According to LAK ΔSCF on r2SCAN geometries, an O atom (neighbours Ga at 1.83 Å (which has 4 O), Zn at 2.02 Å (4 O), In at 2.08 Å (5 O); 2.63 Å from the defect) at interstitial H (charge -1; as H on metal; nearest metals Ga at 1.5 Å, Ga at 2.8 Å, Zn at 3.0 Å, Ga at 3.1 Å and Zn at 3.7 Å) in amorphous InGaZnO4 of low density (5.24 g/cm³) (remark: not checked against measurements; a learned potential made the glass; usually not the lowest form at this charge; without the cell's charged background, about 0.2 eV higher per unit of positive charge) has an O 1s BE shift vs. mean O BE of the defect-free film of -0.41 eV.

According to r2SCAN molecular dynamics, one impact of a neutral 8 eV He atom on uncovered W(100) substrate (incident along the normal, on a line that passes 1.87 Å from W at the top and 1.94 Å from W at the top, slab at 0 K, depths below the host's highest atom, negative above it) (remark: one trajectory, not a mean) has a projectile depth at 22.8 fs of 0.15 Å, a projectile depth at 27.9 fs of -0.37 Å, a projectile depth at 32.1 fs of -0.95 Å, a projectile depth at 35.8 fs of -1.53 Å, a projectile depth at 42.8 fs of -2.69 Å and a projectile depth at 46.3 fs of -3.28 Å.

According to PBEsol + Boltzmann transport with a constant mean free path, Zr2CS MAX phase in P63/mmc (r2SCAN structure) (remark: not checked against measurements) has a transverse orbital magnetoresistance Δρ/ρ at Bλ = 100 T nm (averaged over three axes) of 3.3 %, a transverse orbital magnetoresistance Δρ/ρ at Bλ = 1000 T nm (averaged over three axes) of 110 %, an orbital Δρ_∥/ρ_0 averaged over three axes at Bℓ = 100 T·nm of 1.5 % and an orbital Δρ_∥/ρ_0 averaged over three axes at Bℓ = 1000 T·nm of 28 %.

At the HSE06 (partly with r2SCAN force constants) + T-matrix and Boltzmann transport level, Rh_Si in beta-silicon carbide (charge +1, no free-carrier scattering) (remark: the same calculation in r2SCAN missed its lab check on dopants that give free carriers; the defect's scattering is probably a little low; may not be converged in the phonon mesh; from a small supercell, whose images affect the defect strongly) shows a κ_ph (T = 300 K, n_def = 1 × 10¹⁷ cm⁻³) of 536 W m-1 K-1, a 300 K lattice thermal conductivity at a defect density of 1E18 cm-3 of 506 W m-1 K-1, a κ_L at 300 K with 1 × 10¹⁹ defects/cm³ of 405 W m-1 K-1 and a phonon thermal conductivity at 300 K and a defect density of 1 × 10²⁰ cm⁻³ of 221 W m-1 K-1.